Calculated properties

DFT-PBEsol gives AlBN2 (space group P-4m2) an atomic volume of 8.1 Å³ per atom.